ωB97M-V/SMD//B3LYP-D4 gives the reaction of SiHF3 with H2O in water to give SiF3(OH) and H2 (1 M undissociated species in pure water, implicit solvent only) (remark: checked against only a few measurements) a Gibbs free energy of reaction at 25 °C of -84.9 kJ/mol and an electronic energy difference ΔE_el (products minus reactants) of -71.4 kJ/mol.
r²SCAN-D4/SMD//B3LYP-D4 predicts that the reaction of H2O with GeH(OH)2(GeH3) in water to give GeH4 and GeH(OH)3 (1 M undissociated species in pure water, implicit solvent only) (remark: checked against only a few measurements) has a Gibbs free energy of reaction at 25 °C of -20.6 kJ/mol.
ωB97M-V/C-PCM//B3LYP-D4 gives the reaction of SiF3(NHSiH3) with H2O in water to give SiH3(NH2) and SiF3(OH) (1 M undissociated species in pure water, implicit solvent only) (remark: checked against only a few measurements) a Gibbs free energy of reaction at 25 °C of -35.9 kJ/mol.
LC-ωPBE-D3(BJ)/SMD//B3LYP-D4 gives the reaction of HF with Si(OH)(OSiH3)2(NHSiH3) in water to give SiH3(OH) and SiF(OH)(OSiH3)(NHSiH3) (1 M undissociated species in pure water, implicit solvent only) (remark: checked against only a few measurements; the continuum hydrates HF too weakly) a Gibbs free energy of reaction at 25 °C of -24.4 kJ/mol.